Computed values

KClF2 [C2/m, #12] by RS-DDH → computed band gap 8.24 eV
ordered GaTe0.25Se0.25S0.5 [Cm, #8], +2% (100) biaxial strain by HSE06+D3(BJ) → computed smallest direct gap 1.237 eV, energy relative to the unstrained cell 7.026 meV/atom, mean in-plane stress, positive in tension 2.281 GPa